Simulation summary

Hf2Pt3S7Se3, sheet / BEEF-vdW (remark: doubtful) / VBM depth below vacuum: 5.7 eV
CaIr2SiGe (space group I4mm) / GGA-PBEsol (remark: without LO-TO splitting) / highest Γ-point phonon frequency: 416 cm^-1
BaCaZn (100) (space group I4mm, no. 107), 13.5 Å film / GGA-PBEsol / calculated energy gap: 0.0 eV
NbMo3Fe8 (space group P3m1), Ni substituting for Fe (site 4 of 4), 1 in 24 / GGA-PBEsol (remark: doubtful: the cells may be in different spin or electronic states, so their differences needn't come from the stated change) / density of states within about 0.4 eV of the Fermi energy: 1.277 states/eV per atom / spin polarisation near the Fermi level: 5.00 % / net spin magnetisation per cell: 13.6 μB / largest single-site spin moment (m_max): 1.089 μB
MgIrO4 (space group P21/c), (001) surface, 7.5 Å film / MACE-MPA-0 (machine-learned potential) / surface formation energy: 1.0 J m-2
ordered In0.2Ga0.8P0.8Sb0.2 (100) (space group Imm2, no. 44), 4.0 Å film / GGA-PBEsol / surface formation energy: 0.6 J m-2
F7InSc2 (space group Cmmm, no. 65) / HSE / calculated energy gap: 4.8 eV
Ru2V3W, (010) slab, about 13 Å thick ({110} on the underlying cubic axes), with Fe for the outermost Ru / r²SCAN (remark: doubtful) / magnetic moment per atom: 0.0 Bohr magnetons per atom
Au4In3Sb (space group Pmm2, no. 25) / LDA (remark: doubtful: it includes the strain energy of another functional's geometry) / formation energy from the elements: -0.2 eV/atom
Ba4Ca5 (space group I4/mmm, no. 139), neutral Ca_i center, 27-atom cell, Ca-rich / HSE (remark: doubtful: it includes the strain energy of another functional's geometry) / ΔEf: 1.5 eV
Ba5Bi2O2 (space group C2/m), (110) surface, 10.3 Å film / MS0 / VBM depth below vacuum: 3.2 eV
YZrZn2 (space group Fm-3m), La substituting for Y, 1 in 8 / vdW-DF3-opt1 (remark: doubtful: it includes the strain energy of another functional's geometry) / ΔE_sub: 0.6 eV
BaYIn2 (space group P4/mmm), La substituting for Ba, 1 in 8 / r²SCAN+SOC / density of states within about 0.4 eV of the Fermi energy: 0.617 states/eV per atom
orthorhombic perovskite CaIrO3 (001), 7.9 Å film / GGA-PBEsol / vacuum work function: 4.5 eV
Pt9CuZn2 (space group P4/mmm), neutral Cu-on-Pt antisite (site 1 of 4), 48-atom cell / optB88-vdW / density of states within about 0.4 eV of the Fermi energy: 0.784 states/eV per atom
F4H4O2RbV (space group C2/c, no. 15), neutral Vac_H center (site 1 of 2), 24-atom cell, from the pure elements / r²SCAN+D3(BJ) / ΔEf: 1.1 eV